First-principles data

r2SCAN run on TiSi(111)/Si(001) interface with B substituted for Si, sheet concentration of 1.12×10¹⁴ atoms/cm² (remark: an idealized interface; this method failed its lab check) finished: electron SBH = 0.42 eV, hole barrier height = 0.36 eV
r2SCAN+rVV10 run on RbErS2 (0001) (R-3m)/Bi2Se3 (0001) (R-3m) stack finished: work of separation = 0.30 J/m², minimum atom–atom distance between film and substrate = 3.66 Å, interface dipole potential = -2.58 eV
r2SCAN+rVV10 run on Na (110) deposited on B-terminated W2B (001) (CuAl2 type) finished: work of separation = 1.48 J/m², work of adhesion (capped at twice the metal surface energy) = 0.53 J/m², contact angle = 0 deg, interfacial distance = 2.08 Å
HSE06 run on Se_As at the Ag(110)/GaAs(110) interface, sheet concentration of 2.2×10¹⁴ atoms/cm² (remark: the reference site may not be converged; a lone dopant may differ; an idealized interface; the same calculation in r2SCAN failed its lab check on Si and Ge) finished: E_seg (relative to bulk GaAs) = -1.26 eV
HSE06 + spin-orbit coupling run on AlAs/Al0.875Ga0.125As on GaAs(001) finished: conduction band offset of Al0.875Ga0.125As with respect to AlAs = 0.071 eV, valence band offset of AlAs with respect to Al0.875Ga0.125As = -0.077 eV, theoretical bandgap of AlAs = 1.971 eV, theoretical bandgap of Al0.875Ga0.125As = 1.965 eV
r2SCAN+rVV10 with HSE06 band edges run on RhTe2–single-layer Bi2Se3 interface (remark: this method failed a lab check: a barrier's change between two contacts, against spectra) finished: Schottky barrier Φ_p = 1.351 eV
HSE06 run on B in place of Si at the interface of TiN(111) on 4H-SiC(0001), 3.05×10¹⁴ per cm² (remark: the reference site may not be converged; an idealized interface; the same calculation in r2SCAN failed its lab check on Si and Ge) finished: segregation energy from bulk 4H-SiC = -0.73 eV
r2SCAN with HSE06 band edges run on interface between ZrB2 and α-Ga2O3 (0001) (remark: this method failed its lab check) finished: Schottky barrier Φ_n = 0.25 eV, Schottky barrier Φ_p = 4.37 eV